DFT results

formula, space group, case, functional, remark, result
gaseous Ru(allyl)I(CO)⁺, -, cation of: (allyl)(carbonyl)iodoruthenium, ωB97M-V//ωB97X-D3(BJ), -, spin multiplicity of the lowest electronic state 2
4H-SiC, -, "V_Si-mediated Bi_Si diffusion, path: the lowest for long-range travel within one plane, charge -2", DFT-r2SCAN, not checked against measurements, diffusion barrier 3.15 eV
a free-standing (010) film of 6 cation layers cut from monoclinic (P21/c) ZrO2, -, bare, r²SCAN+rVV10, not checked against measurements, surface stress f along the 5.13 Å cell axis (f > 0 for tension) 0.86 N/m; in-plane surface stress normal to the 5.13 Å lattice vector (positive = tensile) 4.61 N/m; magnitude of the surface shear stress along the 5.13 Å cell edge 0.49 N/m
Si dangling bond with back-bonds to two Si and one Ge near the interface between SiO₂ and Si₀.₅Ge₀.₅(001) pseudomorphic to Si, -, "0.8 Å into the Si0.5Ge0.5 from interface 2, Fermi level at the VBM of Si0.5Ge0.5, against H2 molecules", HISS, one site in one model; not checked against measurements, "E^f (q = +1), H-passivated site as reference 1.60 eV; E^f (q = 0), H-passivated site as reference 1.18 eV; E^f (q = -1), H-passivated site as reference 1.91 eV"
amorphous In-Ga-Zn oxide (In:Ga:Zn = 5:1:6), -, "O atom (bonded to 1 In, 1 Ga and 2 Zn; 3.08 Å from the defect) at an O vacancy holding one H (charge -1; as H on metal; the missing O was bonded to 1 In and 3 Zn; nearest metals Zn at 1.6 Å, Zn at 1.8 Å, In at 2.0 Å, Zn at 2.2 Å and Zn at 3.1 Å)", HSE06 on r²SCAN geometries, "such values missed their lab check; a learned potential made the glass; it may ionize in a larger cell; metals trap two of the electrons, and in HSE06 such forms are almost never as stable as charge +1", ¹⁷O quadrupolar coupling constant C_Q -3.91 MHz
amorphous TiO2 with 4.1 OH per nm², -, "full inhibitor layer of acetylacetone (enol) (bound by Hacac + OH* → C5H7O2* + H2O), 1.46 nm² cell, 2.0 molecules per nm²", r²SCAN+rVV10, one patch of a glass that a learned potential made; sensitive to the site, highest occupied state of the slab referenced to the vacuum level -5.47 eV; E_LUMO of the slab relative to E_vac -2.82 eV
"HCl adsorbed on Pt(111), with a quarter layer of O in fcc hollows (2×2)", -, "coverage 0.94 per nm², reacted: split into Cl (on Pt) and H (on O), 1 Cl-H bond opened", rev-vdW-DF2, not checked against measurements; other products may be lower, reactive adsorption energy from the gas (negative if exothermic) -0.88 eV
β-Si₃N₄(0001) with 6.0 NH₂/nm² and 6.0 NH/nm², -, "gain peak (mostly the symmetric N-H stretch of weakly hydrogen-bonded NH2 bonded to Si; the lower in wavenumber of 2 such) in the infrared difference spectrum (after less before, reacting groups only, field normal to the surface, 20 cm-1 line width) of the step N-H* + MoCl5 → N-MoCl4* + HCl, cell area 1.5 nm²", r²SCAN+rVV10, such values missed their lab check in r2SCAN+rVV10; the product may have lower forms, band position (harmonic approximation) 3448 cm^-1
parallel bilayer of GaS on H-MoTe2 midway between AbA BccB and AbA CaaC stacking, -, "sites labeled bottom to top, uppercase for anions and lowercase for cations, strained to the same lattice parameter", rev-vdW-DF2 in Quantum ESPRESSO on VASP's geometries, not checked against measurements; sensitive to the choice of valence shells, energy relative to AbA BccB stacking 19.90 meV per unit cell
gaseous RhF3⁻, -, "doublet, anion of: rhodium trifluoride", r²SCAN-D4//ωB97X-D3(BJ), a ground state's spin is unsure, relative electronic energy of the quartet state (doublet = 0) 0.04 eV
H-terminated Si(100)-(2×1) (initially one H per dimer atom) with 1.7 H atoms per nm² replaced by Cl, -, "recoil ejection of Cl from the surface, Cl knocked outward at 0° to the surface normal, no atom higher, 1 Cl-Si bond to the substrate, 1.18 nm² supercell at 0 K", DFT-r2SCAN, this method missed its lab check on differences between elements' cohesive energies, frozen-geometry removal energy E_rem of neutral Cl 4.14 eV
bond scission of adsorbed AlBr₂ that gives AlBr* and Br* on molybdenum (111), -, -, r²SCAN+rVV10//rev-vdW-DF2, this method puts whole depositions too far uphill, reaction energy at infinite separation of the adsorbed species -0.54 eV
oxygen vacancy near the interface of silicon (001) with SiO₂, -, "0.0 Å into the Si from interface 1, total charge 0, reaction: Si-Si + H2 → Si-H + H-Si", DFT-r2SCAN, one path at one site in one model; not checked against measurements, transition-state energy relative to the isolated neutral site and gas-phase H₂ 2.31 eV
O atom elimination from VOF₃ upon gas-phase electron capture to leave the VF₃⁻ anion, -, -, ωB97M-V//ωB97X-D3(BJ), "not checked against measurements; unsure, as CCSD(T) disagrees", thermochemical threshold at 0 K 3.39 eV
non-crystalline SiO₂ with 4.1 surface OH groups per square nanometer, -, "reaction O-H* + RuCpEt(CO)2 → O-RuEt(CO)2* + CpH (RuCpEt(CO)2 = dicarbonyl(cyclopentadienyl)(ethyl)ruthenium) at a full inhibitor layer of (dimethylamino)trimethylsilane (bound by SiMe3(NMe2) + H* → SiC3H9* + C2H7N; 2.8 per nm²), 1.45 nm² supercell", rev-vdW-DF2//r²SCAN+rVV10, not checked against measurements; a higher saddle may lie on the way; an unconfirmed saddle; one patch of a glass that a learned potential made; the slab has a lower form, "ETS relative to the separated reactants 2.94 eV; ΔE‡ (from the adsorbed state) 3.43 eV; ΔETS, inhibited minus uninhibited surface, each at its best site 2.51 eV"
MoF₄* → MoF₃* + F* on the Si-terminated tetragonal MoSi₂(112) surface, -, -, rev-vdW-DF2, this method missed its lab check; the saddle is mainly another motion than the bond's breaking, activation energy from the adsorbed reactant 0.09 eV
BaTl₄, C2/m, "r2SCAN-relaxed structure, b < c < a", r²SCAN + Boltzmann transport with a constant relaxation time, this method missed its lab check on Hall coefficients for a constant mean free path, "295 K ordinary Hall coeff. (low field, avg. over directions, − for electrons, + for holes) 2.57 ×10⁻¹⁰ m³/C"
O interstitial near the amorphous Al₂O₃/amorphous InGaZnO₄ interface, -, "3.9 Å into the amorphous InGaZnO4 from interface 1, bonded to 1 Ga + 2 O at charge +2, bonded to 1 Ga + 2 In at charge -2, Fermi level at the VBM of amorphous InGaZnO4, against O2 molecules", DFT-r2SCAN, one site in one model; not checked against measurements, E_f (q = 0) 0.78 eV; E_f (q = -1) 1.50 eV; E_f (q = -2) 2.35 eV
CaZn₂Ge₂, I4/mmm, DFT-r2SCAN optimised crystal structure, LAK + Boltzmann transport with a constant mean free path, not checked against measurements, "Δρ⊥/ρ0 (orbital, averaged over three axes, Bλ = 100 T·nm) 3.2 %; Δρ⊥/ρ0 (orbital, averaged over three axes, Bλ = 1000 T·nm) 77 %; orbital Δρ∥/ρ0 averaged over three axes at Bℓ = 100 T·nm 1.5 %; orbital Δρ∥/ρ0 averaged over three axes at Bℓ = 1000 T·nm 18 %"
gas-phase reaction P(SMe)3 → P(SMe)2 + SMe, -, -, CCSD(T)//PBE0-D3(BJ), not checked against measurements, BDE at 298 K 252.3 kJ/mol
addition channel of the gas-phase WOF₄ + N₂H₄ reaction leading to W(NH₂NH)(OH)F₄, -, -, ωB97X-D3(BJ), -, Hirshfeld atomic charge q(W) in the product 0.88 e
"Ga-P bond breaking by acid hydrolysis (H₃O⁺, aqueous) in the Ga(OH)₂(H₂O)-PH₂ cluster model of GaP", -, "1 further explicit water, etchant at 1 mol/L, hydrolysis", r²SCAN-D4/SMD//B3LYP-D4, "this method missed its lab check; includes the metal's uptake of water; the metal may hold too few waters; with so few waters the separated reactants lie too high, so the etchant seems too reactive", "G_rel of the reactant complex (RC) at 25 °C, with the infinitely separated reactants set to zero -23.4 kJ/mol; free energy ΔG at 25 °C of the first activated complex, for transfer of H, taking the separated reactants as zero 28.4 kJ/mol; free energy of the intermediate with respect to the isolated reactants at 25 °C (bond unbroken, no new group on the metal center except water) -11.4 kJ/mol; Gibbs free energy of the product complex relative to the separated reactants at 25 °C -5.9 kJ/mol"
SiHCl₃ adsorbed on the Co/Si-terminated CoSi₂(110) surface, -, -, optB88-vdW//rev-vdW-DF2, "the same calculation in rev-vdW-DF2 missed its lab check on binding energies; some starts fell apart, so it may be short-lived", "ΔG_ads (harmonic approximation, 200 °C, 10 Pa) 0.68 eV; ΔG_ads (harmonic approximation, 300 °C, 10 Pa) 0.92 eV; ΔG_ads (harmonic approximation, 400 °C, 10 Pa) 1.15 eV"
bond scission of adsorbed AlHF₂ that gives AlHF* and F* on ruthenium (0001), -, -, harmonic transition-state theory on r²SCAN+rVV10//rev-vdW-DF2, the same calculation in rev-vdW-DF2 missed its lab check on barriers, "log10(k1/s⁻¹), forward step, T = 200 °C 2.5; log10(k1/s⁻¹), forward step, T = 300 °C 4.4; log10(k1/s⁻¹), forward step, T = 400 °C 5.7; log10 kb (s⁻¹ per site, unit coverages) at 300 °C 11.3; log10 of the reactive uptake coefficient per gas-surface collision at T = 300 °C 0.0"
Ir, Fm-3m, -, RPBE on rescaled r²SCAN geometries, not checked against measurements, "area-normalised bulk conductance in the ballistic limit ([10-1] direction, 300 K) 1.99 ×10¹⁵ S/m²"
Ruddlesden-Popper Sr3Ti2O7 with 2 La for Sr and 2 Na for Sr in 2 formula units, -, "lowest arrangement found, stress-free, space group Cc, the ideal Ruddlesden-Popper cell's axes a ≤ b, single domain at 0 K and fixed strain", DFT (LDA), "the same calculation in r2SCAN+rVV10 missed its lab check; a very soft mode makes the permittivity uncertain along one axis; the cell is polar, so this may be a frozen ferroelectric's response", smallest eigenvalue of the static dielectric tensor 17.6; principal static dielectric constant ε2 (ε1 ≤ ε2 ≤ ε3) 68.0; largest principal static dielectric constant 78.3
Hf₂Si₂O₅N₂ glass, -, "reaction Si-O + H2O → Si-OH + H-O of one molecule with one Si-O bond, site-averaged over 3 representative bonds", r²SCAN+rVV10, "barely checked against measurements; a learned potential made the glass; probably about 0.2 eV too low, to judge by coupled cluster on molecules; the search is unsure in glasses with a metal; at some sites the attacked bond doesn't fully break; a higher saddle may lie on the way; at some sites a higher saddle may lie on the way", TS energy (relative to the isolated molecule and bare glass) 1.68 eV
rutile cell of 8 TiO₂ formula units with 2 Ti replaced with Al and 1 O atom removed, -, "lowest-energy ordering sampled, (101) thin film, biaxial misfit strain of +1%, P1 structure, undistorted rutile axes, clamped single domain at 0 K", DFT (LDA), the same calculation in r2SCAN+rVV10 missed its lab check; undoped rutile TiO2 comes out much too soft, smallest eigenvalue of the static dielectric tensor 28.7; principal static dielectric constant ε2 (ε1 ≤ ε2 ≤ ε3) 30.6; largest principal static dielectric constant 72.8
amorphous InGaZnO4 of low density (5.53 g/cm³), -, "O atom (bonded to 3 Ga; 2.64 Å from the defect) at interstitial H (charge +1; as a hydroxyl; nearest metals Ga at 2.4 Å, In at 2.7 Å, Ga at 2.8 Å, Zn at 2.9 Å and Ga at 2.9 Å)", DFT-r2SCAN, "not checked against measurements; a learned potential made the glass; without the cell's charged background, about 0.2 eV higher per unit of positive charge; with the core hole its sign may differ", initial-state O 1s core-level binding energy shift relative to the O average in the defect-free film 0.90 eV; initial-state O 1s core-level binding energy shift relative to the same atom in the defect-free structure 0.14 eV
the gas-phase dissociative ionization e⁻ + SiH2(NMe3) → SiH2 + NMe3⁺ + 2 e⁻, -, -, r²SCAN-D4//ωB97X-D3(BJ), not checked against measurements, thermochemical threshold at 0 K 8.95 eV
monoclinic HfO2, P21/c, "Sr on Hf's site, net spin 0 μB at charge 0 and 1 μB at charge -1, in a metastable form at charge -1", DD-r²SCAN, "one charge is never the lowest (negative U); the carrier changes its orbital on the way; one vibration describes it poorly; the host also self-traps holes; from an extrapolated curve; such barriers missed their lab check, and real ones can be far lower", "height of the crossing point above the initial-state minimum in the configuration coordinate diagram, hole capture at q = -1 0.50 eV; Marcus barrier for hole capture in charge state -1 0.18 eV"
substitutional N on the O site in amorphous In-Zn-O (In:Zn = 1:1), -, "at the oxygen site whose three bonds to indium measured 2.08, 2.12 and 2.15 Å before defect formation", DD-PBE0, "a learned potential made the glass; not checked against measurements, and a related check on crystals missed; one site in one model; may include the glass's own relaxation; includes a lasting rearrangement of the glass", (+1/-1) defect level below the bottom of the conduction band 1.17 eV; (+1/-1) defect level above the top of the valence band 1.44 eV